Computed values

adsorbate-free (111) surface of CoSi$_2$ with Si/Co/Si as its top three atomic layers, Ga atom (bonded to 3 Cl, and to Co of the surface) of intact adsorbed GaCl3, adsorption density 0.91 nm⁻²
functional: RPBE ΔSCF on r²SCAN+rVV10 geometries
remark: its lab check passed, but had no case like this; partly dissociated, with a bond stretched by over 18%; its calibration, in a metal, may not carry over; at best metastable, as a reacted form is lower
Ga 2p3/2 binding energy (referenced to the Fermi level, calibrated to one measured line): 1117.35 eV

amorphous InGaZnO$_4$ with 6.9 OH groups/nm², surface Ga atom (bonded to 3 O, and to N of the adsorbate; 1.1 Å below the adsorbate-free surface's top heavy atom) beside intact adsorbed SiH2(NHtBu)2, adsorption density 0.43 nm⁻²
functional: PBEsol ΔSCF on r²SCAN+rVV10 geometries
remark: its lab check passed, but had no case like this; one small patch, and a learned potential made the glass; the surface is metastable, as it has a lower form; its calibration, in a metal, may not carry over; a bond of the surface opens
Ga 2p3/2 BE (vs. E$_{vac}$ of the adsorbate-free surface, one-point calibration to experiment): 1122.06 eV